Q: What does DFT-r2SCAN give for tetragonal arsenic anhydride?
A: The no is 1.819 and the refractive index for light polarized along the c axis is 1.866.